- CdGaAsSe [R3m, #160]: PET-OMat-S (machine-learned potential) heat of formation -0.44 eV per atom
- PtAgCu₂ [P2/m, #10]: r2SCAN (remark: doubtful: it includes the strain energy of another functional's geometry) heat of formation -0.01 eV per atom
- TaIr2 [Fd-3m]: vdW-DF-cx (remark: doubtful: it includes the strain energy of another functional's geometry) heat of formation -0.20 eV per atom
- TiPdAu [I4mm, #107]: r2SCAN heat of formation -0.64 eV per atom